{"formula": "tetragonal (P42/nmc) Hf0.5Zr0.5O2", "case": "clamped to the polar phase's (111) plane at +1% biaxial strain, in its own lowest orientation, one quasi-random Hf16Zr16O64 cell", "xc": "r²SCAN", "remark": "the same calculation in r2SCAN+rVV10 missed its lab check; functionals disagree widely", "mean static permittivity (at fixed strain)": 125.5, "static permittivity normal to the film (at fixed strain, with its fourfold axis at about 55° to the film's normal)": 49.9, "lowest principal static permittivity (at fixed strain)": 17.3, "middle principal static permittivity (at fixed strain)": 70.3, "highest principal static permittivity (at fixed strain)": 289.0}
{"formula": "CaTiO3 (perovskite, 8 f.u. cell, 1 Hf in place of Ti)", "case": "stress-free, space group P1, pseudocubic axes a ≤ b ≤ c, single domain at 0 K and fixed strain", "xc": "DFT-LDA", "remark": "the same calculation in r2SCAN+rVV10 missed its lab check; functionals disagree on how polar it is; the cell is polar, so this may be a frozen ferroelectric's response; r2SCAN+rVV10 overestimates undoped CaTiO3's permittivity", "mean static permittivity": 210, "static permittivity along a": 192, "static permittivity along b": 265, "static permittivity along c": 172}
{"formula": "polar o-Hf0.5Zr0.5O2 with 12.5% of the cations replaced by Ce", "case": "(001) film, 0% biaxial strain, one Hf14Zr14Ce4O64 SQS", "xc": "r²SCAN+rVV10", "remark": "not checked against measurements", "mean static permittivity (at fixed strain)": 25.5, "static permittivity normal to the film (at fixed strain)": 27.7, "mean optical permittivity": 5.17, "static permittivity along the long axis a (at fixed strain)": 22.0, "static permittivity along b (at fixed strain)": 26.8, "static permittivity along the polar axis c (at fixed strain)": 27.7}
{"formula": "Zn-doped monoclinic Hf0.5Zr0.5O2 (P21/c) with Zn on 3.12% of cation sites and charge-compensating vacancies on 1.56% of O sites", "case": "0 GPa, Zr16Hf15ZnO63 quasirandom supercell, single configuration", "xc": "HSE", "mean static permittivity (at fixed strain)": 18.0, "lowest principal static permittivity (at fixed strain)": 15.4, "middle principal static permittivity (at fixed strain)": 18.7, "highest principal static permittivity (at fixed strain)": 19.9}
{"formula": "monoclinic (P21/c) ZrO2 with Y on 12.5% of the cation sites and compensating vacancies on 3.12% of the O sites", "case": "clamped to the polar phase's (111) plane at +2% biaxial strain, in its own lowest orientation, one quasi-random Zr28Y4O62 cell", "xc": "r²SCAN+rVV10", "remark": "not checked against measurements", "mean static permittivity (at fixed strain)": 20.5, "static permittivity normal to the film (at fixed strain, with its long axis at about 55° to the film's normal, its twofold axis at about 55° to the film's normal and the normal within its obtuse angle)": 20.9, "mean optical permittivity": 4.83, "lowest principal static permittivity (at fixed strain)": 18.1, "middle principal static permittivity (at fixed strain)": 21.1, "highest principal static permittivity (at fixed strain)": 22.4}
{"formula": "perovskite SrTiO3 with 4 Ba for Sr in 8 formula units", "case": "one quasi-random cell, (001) film at -3% biaxial strain, space group P42mc, pseudocubic axes a ≤ b, single domain at 0 K and fixed strain", "xc": "DFT-LDA", "remark": "the same calculation in r2SCAN+rVV10 missed its lab check; for one orientation of the dopants; the cell is polar, so this may be a frozen ferroelectric's response; omits the quantum motion that keeps real SrTiO3 non-polar", "mean static permittivity": 46.2, "static permittivity normal to the film": 26.6, "static permittivity along a": 56.0, "static permittivity along b": 56.0, "static permittivity along c": 26.6}
{"formula": "tetragonal-phase HfO2 (P42/nmc) with substitutional nitrogen on 3.12% of the anion sublattice and 1.56% of oxygen sites left empty as compensating vacancies", "case": "relaxed lattice, Hf32O61N2 simulation cell", "xc": "GGA-PBEsol", "remark": "the same calculation in r2SCAN+rVV10 missed its lab check; the tetragonal cell is distorted, and is tetragonal only on average; linear only in small fields; the atoms moved further after the cell was relaxed, which leaves some stress", "mean static permittivity (at fixed strain)": 46.2, "lowest principal static permittivity (at fixed strain)": 20.3, "middle principal static permittivity (at fixed strain)": 42.5, "highest principal static permittivity (at fixed strain)": 75.9}
{"formula": "lanthanum and tantalum co-doped tetragonal-phase HfO2 (P42/nmc), at 12.5% and 12.5% of cation sites, respectively", "case": "0 GPa, Hf24La4Ta4O64 quasirandom supercell, single configuration", "xc": "HSE", "remark": "the same calculation in r2SCAN+rVV10 missed its lab check; the tetragonal cell is distorted, and is tetragonal only on average", "mean static permittivity (at fixed strain)": 35.4, "lowest principal static permittivity (at fixed strain)": 21.6, "middle principal static permittivity (at fixed strain)": 37.7, "highest principal static permittivity (at fixed strain)": 46.7}
{"formula": "polar orthorhombic (Pca21) ZrO2 with B on 12.5% of the cation sites and compensating vacancies on 3.12% of the O sites", "case": "0 GPa, Zr28B4O62 quasirandom supercell, single configuration", "xc": "GGA-PBEsol", "remark": "the polar phase is strongly distorted", "mean static permittivity (at fixed strain)": 24.6, "static permittivity along the long axis a (at fixed strain)": 20.5, "static permittivity along b (at fixed strain)": 24.6, "static permittivity along the polar axis c (at fixed strain)": 28.5}
{"formula": "monoclinic (P21/c) HfO2 with Ba on 3.12% of the cation sites and Nb on 6.25% of the cation sites", "case": "stress-free, one quasi-random Hf29Nb2BaO64 cell", "xc": "GGA-PBEsol", "mean static permittivity (at fixed strain)": 20.0, "lowest principal static permittivity (at fixed strain)": 15.9, "middle principal static permittivity (at fixed strain)": 21.1, "highest principal static permittivity (at fixed strain)": 23.0}
{"formula": "polar orthorhombic (Pca21) Hf0.5Zr0.5O2 with Ga on 6.25% of the cation sites and compensating vacancies on 1.56% of the O sites", "case": "(001) film at -2% biaxial strain, one quasi-random Hf15Zr15Ga2O63 cell", "xc": "r²SCAN+rVV10", "remark": "not checked against measurements", "mean static permittivity (at fixed strain)": 23.0, "static permittivity normal to the film (at fixed strain)": 27.2, "mean optical permittivity": 4.85, "static permittivity along the long axis a (at fixed strain)": 19.2, "static permittivity along b (at fixed strain)": 22.6, "static permittivity along the polar axis c (at fixed strain)": 27.2}
{"formula": "perovskite LaScO3", "case": "(111) film at +2% biaxial strain, space group P21/c, pseudocubic axes a ≤ b ≤ c, single domain at 0 K and fixed strain", "xc": "r²SCAN+rVV10 with PBEsol's Born charges and ε∞", "remark": "not checked against measurements", "mean static permittivity": 32.0, "static permittivity normal to the film": 30.9, "static permittivity along a": 31.4, "static permittivity along b": 31.4, "static permittivity along c": 33.2}
{"formula": "Tb-doped monoclinic HfO2 (P21/c) with Tb on 12.5% of cation sites and charge-compensating vacancies on 3.12% of O sites", "case": "0 GPa, Hf28Tb4O62 quasirandom supercell, single configuration", "xc": "HSE", "mean static permittivity (at fixed strain)": 17.0, "lowest principal static permittivity (at fixed strain)": 14.9, "middle principal static permittivity (at fixed strain)": 17.3, "highest principal static permittivity (at fixed strain)": 18.8}
{"formula": "m-phase ZrO2 (P21/c) containing barium at 6.25% and molybdenum at 6.25% of all cations", "case": "0 GPa, Zr28Ba2Mo2O64 quasirandom supercell, single configuration", "xc": "HSE", "remark": "the monoclinic phase is strongly distorted", "mean static permittivity (at fixed strain)": 24.0, "lowest principal static permittivity (at fixed strain)": 18.9, "middle principal static permittivity (at fixed strain)": 25.2, "highest principal static permittivity (at fixed strain)": 27.9}
{"formula": "monoclinic (P21/c) ZrO2 with Zn on 3.12% of the cation sites and compensating vacancies on 1.56% of the O sites", "case": "clamped to the polar phase's (001) plane at 0% biaxial strain, in its own lowest orientation, one quasi-random Zr31ZnO63 cell", "xc": "GGA-PBEsol", "remark": "not checked against measurements", "mean static permittivity (at fixed strain)": 20.5, "static permittivity normal to the film (at fixed strain, with its long axis along the film's normal and its twofold axis in the film's plane)": 17.2, "mean optical permittivity": 5.28, "lowest principal static permittivity (at fixed strain)": 16.9, "middle principal static permittivity (at fixed strain)": 22.0, "highest principal static permittivity (at fixed strain)": 22.6}
{"formula": "m-phase Hf0.5Zr0.5O2 (P21/c), Mo dopant at 12.5% of cation sites, compensating cation vacancies at 6.25% of cation sites", "case": "0 GPa, Zr14Hf12Mo4O64 quasirandom supercell, single configuration", "xc": "DFT-LDA", "mean static permittivity (at fixed strain)": 20.3, "lowest principal static permittivity (at fixed strain)": 16.7, "middle principal static permittivity (at fixed strain)": 22.0, "highest principal static permittivity (at fixed strain)": 22.4}
{"formula": "monoclinic (P21/c) HfO2 with Mg on 3.12% of the cation sites and compensating vacancies on 1.56% of the O sites", "case": "clamped to the polar phase's (001) plane at -1% biaxial strain, in its own lowest orientation, one quasi-random Hf31MgO63 cell", "xc": "r²SCAN+rVV10", "remark": "not checked against measurements", "mean static permittivity (at fixed strain)": 16.5, "static permittivity normal to the film (at fixed strain, with its long axis along the film's normal and its twofold axis in the film's plane)": 14.3, "mean optical permittivity": 4.54, "lowest principal static permittivity (at fixed strain)": 13.9, "middle principal static permittivity (at fixed strain)": 17.5, "highest principal static permittivity (at fixed strain)": 18.2}
{"formula": "ferroelectric orthorhombic (Pca2_1) Hf0.5Zr0.5O2 with 3.12% uncompensated oxygen vacancies (per O site)", "case": "(111) film, -2% biaxial strain, one Hf16Zr16O62 SQS", "xc": "r²SCAN", "remark": "not checked against measurements", "mean static permittivity (at fixed strain)": 22.4, "static permittivity normal to the film (at fixed strain)": 23.7, "mean optical permittivity": 5.28, "static permittivity along the long axis a (at fixed strain)": 19.7, "static permittivity along b (at fixed strain)": 23.8, "static permittivity along the polar axis c (at fixed strain)": 23.6}
{"formula": "ferroelectric orthorhombic (Pca2_1) HfO2 with 3.12% uncompensated oxygen vacancies (per O site)", "case": "Hf32O62 supercell, -2% biaxial strain in the (111) film plane", "xc": "r²SCAN", "remark": "not checked against measurements", "mean static permittivity (at fixed strain)": 20.7, "static permittivity normal to the film (at fixed strain)": 22.0, "mean optical permittivity": 5.06, "static permittivity along the long axis a (at fixed strain)": 18.6, "static permittivity along b (at fixed strain)": 22.3, "static permittivity along the polar axis c (at fixed strain)": 21.3}
{"formula": "perovskite SrTiO3 with 5 Sn for Ti in 8 formula units", "case": "one quasi-random cell, stress-free, space group P1, pseudocubic axes a ≤ b ≤ c, single domain at 0 K and fixed strain", "xc": "GGA-PBEsol", "remark": "the same calculation in r2SCAN+rVV10 missed its lab check; the cell is polar, so this may be a frozen ferroelectric's response; omits the quantum motion that keeps real SrTiO3 non-polar", "mean static permittivity": 30.5, "static permittivity along a": 31.6, "static permittivity along b": 31.9, "static permittivity along c": 28.0}
{"formula": "Hf0.5Zr0.5O2:Ti (12.5 cat%) in the monoclinic P21/c phase", "case": "epitaxially strained to the (001) plane of the polar phase at +2% biaxial strain, in its own lowest-energy orientation, single Hf14Zr14Ti4O64 SQS", "xc": "GGA-PBEsol", "remark": "not checked against measurements", "mean static permittivity (at fixed strain)": 21.5, "static permittivity normal to the film (at fixed strain, with its long axis in the film's plane and its twofold axis in the film's plane)": 25.2, "mean optical permittivity": 5.37, "lowest principal static permittivity (at fixed strain)": 17.3, "middle principal static permittivity (at fixed strain)": 21.9, "highest principal static permittivity (at fixed strain)": 25.3}
{"formula": "HfO2:Ti (9.38 cat%) in the monoclinic P21/c phase", "case": "0 GPa, Hf29Ti3O64 quasirandom supercell, single configuration", "xc": "r²SCAN+rVV10", "mean static permittivity (at fixed strain)": 19.0, "lowest principal static permittivity (at fixed strain)": 15.1, "middle principal static permittivity (at fixed strain)": 19.9, "highest principal static permittivity (at fixed strain)": 22.0}
{"formula": "monoclinic (P21/c) Hf0.75Zr0.25O2 with Sr on 6.25% of the cation sites and compensating vacancies on 3.12% of the O sites", "case": "stress-free, one quasi-random Hf23Zr7Sr2O62 cell", "xc": "r²SCAN+rVV10", "mean static permittivity (at fixed strain)": 18.0, "lowest principal static permittivity (at fixed strain)": 15.1, "middle principal static permittivity (at fixed strain)": 19.0, "highest principal static permittivity (at fixed strain)": 19.8}
{"formula": "SrZrO3 with the perovskite structure", "case": "monodomain P-1 phase under 0% (110) epitaxial strain, pseudocubic axes chosen so that a ≤ b, 0 K, lattice vectors fixed", "xc": "DFT-LDA", "remark": "not checked against measurements", "mean static permittivity": 32.7, "static permittivity normal to the film": 33.7, "static permittivity along a": 35.5, "static permittivity along b": 31.7, "static permittivity along c": 30.7}
{"formula": "ferroelectric orthorhombic (Pca2_1) ZrO2 with 4.69% uncompensated oxygen vacancies (per O site)", "case": "relaxed lattice, Zr32O61 simulation cell", "xc": "HSE", "remark": "not checked against measurements", "mean static permittivity (at fixed strain)": 24.6, "mean optical permittivity": 5.26, "static permittivity along the long axis a (at fixed strain)": 21.4, "static permittivity along b (at fixed strain)": 26.2, "static permittivity along the polar axis c (at fixed strain)": 26.2}
{"formula": "TiO2 in its anatase form", "case": "(112) film, -1% epitaxial strain, C2/c phase, ideal anatase axes, a ≤ b, monodomain, at constant strain and T = 0 K", "xc": "GGA-PBEsol", "remark": "the same calculation in r2SCAN+rVV10 missed its lab check", "mean static permittivity": 49.8, "static permittivity normal to the film": 57.2, "static permittivity along a": 60.2, "static permittivity along b": 60.2, "static permittivity along c": 29.0}
{"formula": "polar o-Hf0.5Zr0.5O2 with 18.8% of the cations replaced by Ce", "case": "0 GPa, Hf13Zr13Ce6O64 quasirandom supercell, single configuration", "xc": "HSE", "mean static permittivity (at fixed strain)": 27.2, "static permittivity along the long axis a (at fixed strain)": 22.4, "static permittivity along b (at fixed strain)": 27.8, "static permittivity along the polar axis c (at fixed strain)": 31.5}
{"formula": "defective monoclinic HfO2 (P21/c) containing non-charge-compensated O vacancies, 1.56% of O sites", "case": "in-plane lattice fixed to that of the (001)-oriented polar phase under +2% biaxial strain, own lowest-energy orientation, Hf32O63 supercell", "xc": "GGA-PBEsol", "remark": "not checked against measurements", "mean static permittivity (at fixed strain)": 18.2, "static permittivity normal to the film (at fixed strain, with its long axis in the film's plane and its twofold axis in the film's plane)": 21.0, "mean optical permittivity": 5.10, "lowest principal static permittivity (at fixed strain)": 15.2, "middle principal static permittivity (at fixed strain)": 18.3, "highest principal static permittivity (at fixed strain)": 21.1}
{"formula": "Hf0.5Zr0.5O2:Si (6.25 cat%) in the monoclinic P21/c phase", "case": "epitaxially strained to the (111) plane of the polar phase at +2% biaxial strain, in its own lowest-energy orientation, single Hf15Zr15Si2O64 SQS", "xc": "r²SCAN+rVV10", "remark": "not checked against measurements", "mean static permittivity (at fixed strain)": 19.3, "static permittivity normal to the film (at fixed strain, with its long axis at about 55° to the film's normal, its twofold axis at about 55° to the film's normal and the normal within its obtuse angle)": 19.8, "mean optical permittivity": 4.77, "lowest principal static permittivity (at fixed strain)": 16.0, "middle principal static permittivity (at fixed strain)": 20.4, "highest principal static permittivity (at fixed strain)": 21.4}
{"formula": "charge-compensated Lu-doped tetragonal ZrO2 (P42/nmc) with Lu on 6.25% of cation sites and vacancies on 1.56% of O sites", "case": "epitaxially strained to the (001) plane of the polar phase at -2% biaxial strain, in its own lowest-energy orientation, single Zr30Lu2O63 SQS", "xc": "r²SCAN+rVV10", "remark": "this method missed its lab check", "mean static permittivity (at fixed strain)": 34.6, "static permittivity normal to the film (at fixed strain, with its fourfold axis in the film's plane)": 44.1, "lowest principal static permittivity (at fixed strain)": 20.3, "middle principal static permittivity (at fixed strain)": 38.5, "highest principal static permittivity (at fixed strain)": 44.9}
{"formula": "polar orthorhombic (Pca21) HfO2 with Sm on 12.5% of the cation sites and compensating vacancies on 3.12% of the O sites", "case": "0 GPa, Hf28Sm4O62 quasirandom supercell, single configuration", "xc": "r²SCAN+rVV10", "mean static permittivity (at fixed strain)": 22.3, "static permittivity along the long axis a (at fixed strain)": 19.6, "static permittivity along b (at fixed strain)": 22.6, "static permittivity along the polar axis c (at fixed strain)": 24.6}
{"formula": "polar o-Hf0.5Zr0.5O2 with 6.25% of the cations replaced by Ce", "case": "(001) film, +1% biaxial strain, one Hf15Zr15Ce2O64 SQS", "xc": "r²SCAN+rVV10", "remark": "not checked against measurements", "mean static permittivity (at fixed strain)": 25.2, "static permittivity normal to the film (at fixed strain)": 26.3, "mean optical permittivity": 5.03, "static permittivity along the long axis a (at fixed strain)": 21.7, "static permittivity along b (at fixed strain)": 27.6, "static permittivity along the polar axis c (at fixed strain)": 26.3}